Computed values

Compound; System; Method; Remark; Result
parallel-stacked heterobilayer of MgCl2 on GaS sliding from the AbbA BcA to the AbbA CaB configuration; bottom-up stacking notation, uppercase anions, strained into a commensurate 1×1 cell; rev-vdW-DF2; not checked against measurements; "lattice parameter a 3.611 angstrom; change in electrostatic potential difference across the slab (vacuum above minus vacuum below) -4.1 mV; switchable vertical polarization in 2D (half the absolute difference in areal dipole density between the two states) 0.018 pC/m; peak interlayer shear stress (out of AbbA CaB stacking) 229 MPa"
a CuInP2S6-type monolayer of CuInP2Se6; at -1% biaxial strain, relaxed from a polar start, dipole pointing up; LDA; not checked against measurements; "lattice parameter a 6.240 angstrom; vertical distance between the topmost and bottommost atoms 3.47 angstrom; vertical 2D polarization (up is positive) 2.82 pC/m; electrostatic potential difference (top vacuum minus bottom vacuum) 0.318 V; mean in-plane 2D stress, sign convention tension positive -1.04 N/m"
a parallel bilayer of CdI2-type ZnBr2 on SnSe2 sliding from AbC AbC to AbC BcA stacking; sites lettered from the bottom, anions in capitals, strained to a common lattice; r2SCAN+rVV10; not checked against measurements; "lattice parameter a 3.778 angstrom; biaxial strain Δa/a0 of the SnSe2 sheet -0.98 %; biaxial strain of the CdI2-type ZnBr2 layer 1.46 %; change in electrostatic potential difference across the slab (vacuum above minus vacuum below) -12.3 mV; switchable vertical polarization in 2D (half the absolute difference in areal dipole density between the two states) 0.054 pC/m; binding energy between the layers in AbC AbC stacking 13.70 meV Å⁻²"
α-In2Se3-structured AlInS2Se monolayer ordered S-Al-Se-In-S from its bottom face; polar starting point (bottom metal in tetrahedra, top metal in octahedra), relaxed; r2SCAN+rVV10; another form is lower than the polar one; lattice parameter a 3.782 angstrom
WSe2, 6 layers, stacking sequence AbA/BcB/CaC/AbA/BcB/AbA; stacking written from the bottom layer up, anion sites capitalized; optB86b-vdW; not checked against measurements; "unit-cell parameter frozen at the single-layer value 3.297 angstrom; electrostatic potential of the top vacuum region relative to the bottom one -151.7 mV; vertical 2D polarization (up is positive) -1.343 pC/m"
antiparallel CdCl2/ZrSe2 heterobilayer (CdCl2 on top) sliding from AbC AcB to AbC BaC stacking; bottom-up stacking notation, uppercase anions, strained into a commensurate 1×1 cell; LDA; not checked against measurements; "lattice parameter a 3.722 angstrom; change in electrostatic potential difference across the slab (vacuum above minus vacuum below) -58.1 mV; switchable vertical polarization in 2D (half the absolute difference in areal dipole density between the two states) 0.257 pC/m; interlayer sliding barrier, starting from the AbC AcB stacking 19.56 meV per unit cell; sliding barrier normalized by interface area, out of AbC AcB stacking 1.630 meV Å⁻²; interlayer sliding barrier, starting from the AbC BaC stacking 5.79 meV per unit cell"
antiparallel bilayer of H-WTe2 on SnS2 sliding from AbC AcA to AbC BaB stacking; bottom-up stacking notation, uppercase anions, strained into a commensurate 1×1 cell; r2SCAN+rVV10; not checked against measurements; "lattice parameter a 3.594 angstrom; biaxial strain Δa/a0 of the SnS2 sheet -1.66 %; biaxial strain of the H-WTe2 layer 1.52 %"
6-layer stack of BN in Ab Ca Ab Bc Ca Ab stacking; stacking written from the bottom layer up, anion sites capitalized; r2SCAN+rVV10; -; "unit-cell parameter frozen at the single-layer value 2.498 angstrom; electrostatic potential of the top vacuum region relative to the bottom one 374.2 mV; vertical 2D polarization (up is positive) 3.313 pC/m"
bilayer of H-MoSeTe (Se-Mo-Te from the bottom) on H-MoSeTe (Te-Mo-Se from the bottom) sliding from AbA BaB to AbA CbC stacking; stacking written from the bottom layer up, anion sites capitalized; LDA; not checked against measurements; "unit-cell parameter frozen at the single-layer value 3.355 angstrom; E_barrier for sliding from AbA BaB 27.31 meV per unit cell; E_barrier/area for interlayer sliding from AbA BaB 2.802 meV Å⁻²; interlayer sliding barrier starting from AbA CbC stacking 12.82 meV per unit cell; peak interfacial shear stress for layers sliding out of the AbA BaB configuration 607 MPa"
bilayer of GaSe-type Ga2SeTe (Se-Ga-Ga-Te from the bottom) sliding from AbbA BaaB to AbbA CbbC stacking; stacking written from the bottom layer up, anion sites capitalized; rev-vdW-DF2; not checked against measurements; "unit-cell parameter frozen at the single-layer value 3.945 angstrom; change in electrostatic potential difference across the slab (vacuum above minus vacuum below) -30.3 mV; switchable vertical polarization in 2D (half the absolute difference in areal dipole density between the two states) 0.134 pC/m"
bilayer of GaSe-type Ga2SSe (S-Ga-Ga-Se from the bottom) on SnS2 sliding from AbC AccA to AbC BaaB stacking; bottom-up stacking notation, uppercase anions, strained into a commensurate 1×1 cell; r2SCAN+rVV10; not checked against measurements; "lattice parameter a 3.660 angstrom; biaxial strain Δa/a0 of the SnS2 sheet 0.13 %; biaxial strain of the GaSe-type Ga2SSe (S-Ga-Ga-Se from the bottom) layer -0.12 %; magnitude of the electrostatic potential step across a lone GaSe-type Ga2SSe layer on this lattice 0.216 V; change in electrostatic potential difference across the slab (vacuum above minus vacuum below) -32.7 mV; switchable vertical polarization in 2D (half the absolute difference in areal dipole density between the two states) 0.145 pC/m"
bilayer of WSiGeN4 (N-Si-N-W-N-Ge-N from the bottom) on MoSi2N4 sliding from AbBcBbA BaAcAaB to AbBcBbA CbBaBbC stacking; bottom-up stacking notation, uppercase anions, strained into a commensurate 1×1 cell; rev-vdW-DF2; not checked against measurements; "lattice parameter a 2.930 angstrom; change in electrostatic potential difference across the slab (vacuum above minus vacuum below) 0.3 mV; switchable vertical polarization in 2D (half the absolute difference in areal dipole density between the two states) 0.001 pC/m; peak interlayer shear stress (out of AbBcBbA BaAcAaB stacking) 1196 MPa"
GaSe-type InTe in a parallel bilayer, interlayer slip from the AbbA BccB to the AbbA CaaC stacking; stacking written from the bottom layer up, anion sites capitalized; optB86b-vdW; not checked against measurements; "unit-cell parameter frozen at the single-layer value 4.310 angstrom; change in electrostatic potential difference across the slab (vacuum above minus vacuum below) 88.3 mV; switchable vertical polarization in 2D (half the absolute difference in areal dipole density between the two states) 0.391 pC/m; monolayer C11^2D 44.5 N/m; monolayer C12^2D 11.5 N/m"
4-layer GaS stack in AbbA BccB CaaC AccA stacking order; stacking written from the bottom layer up, anion sites capitalized; rev-vdW-DF2; not checked against measurements; "unit-cell parameter frozen at the single-layer value 3.600 angstrom; electrostatic potential of the top vacuum region relative to the bottom one -32.1 mV; vertical 2D polarization (up is positive) -0.284 pC/m"
bilayer of MoSSe (Se-Mo-S from the bottom) over MoSSe (S-Mo-Se from the bottom) along the sliding path from AbA BcB to AbA CaC; compressive normal stress of 4 GPa across the layers, letters run bottom to top, capital letters denote anions; optB86b-vdW; not checked against measurements; "unit-cell parameter frozen at the single-layer value 3.225 angstrom; change in electrostatic potential difference across the slab (vacuum above minus vacuum below) 155.3 mV; switchable vertical polarization in 2D (half the absolute difference in areal dipole density between the two states) 0.688 pC/m; monolayer C11^2D 127.1 N/m; monolayer C12^2D 28.4 N/m"
an antiparallel bilayer of CdBr2 sliding from AbC AcB to AbC BaC stacking; sites lettered from the bottom, anions in capitals; r2SCAN+rVV10; -; unit-cell parameter frozen at the single-layer value 3.966 angstrom